Simulation summary

Compound  Symmetry  Method  Remark  Result
Rb2Se4SmTi  No. 166  HSE06  4f levels left out  theoretical minimum direct energy gap 2.36 eV
RbTl3S4  P4/mcc  HSE06  -  theoretical minimum direct energy gap 2.35 eV
P2Sr3  No. 62  HSE06  -  theoretical minimum direct energy gap 1.29 eV
cubic BiRb3  -  HSE06  -  theoretical minimum direct energy gap 0.66 eV
LiNdS2  No. 6  HSE06  4f levels left out  theoretical minimum direct energy gap 0.92 eV
Br2ClCsHg  No. 127  HSE06  -  theoretical minimum direct energy gap 1.90 eV
Ge3O8Sr2  No. 12  HSE06  -  theoretical minimum direct energy gap 5.03 eV; volumetric mass density 5.29 g cm⁻³
AlCs2NaP2  No. 72  HSE06  -  theoretical minimum direct energy gap 2.52 eV